Computed values

Q: What does r2SCAN give for orthorhombic Cu2GeSe3 (at T = 300 K)?
A: The lattice thermal conductivity (kL) is 5.6 W/m-K, the isotopically pure lattice thermal conductivity is 5.7 W/m-K, the lattice thermal conductivity κL for 100 nm grains is 2.8 W/m-K, the phononic thermal diffusivity is 3.1 mm²/s, the volumetric specific heat at constant volume is 1.83 MJ/(m³ K) and the anharmonic linewidth/frequency (heat-capacity-weighted, %) is 2.7.
Measurements on Cu2GeSe3 (Imm2) find a thermal conductivity of 2.4 W/(m K) (polycrystal, 298 K).

Q: What does r2SCAN give for PrNi2B2C (space group No. 139)?
A: The plasma frequency ωp is 4.7 eV, the Fermi velocity vF (rms) is 0.52 ×10⁶ m/s, the N(EF) for both spins is 0.36 per eV per atom, the EPC constant λ is 0.35, the transport electron-phonon coupling constant is 0.38 and the median phonon energy weighted by α_tr²F(ω)/ω is 21 meV.